- Co5Ga6 (C2/m): LDA density of states within about 0.4 eV of the Fermi energy 0.539 states/eV per atom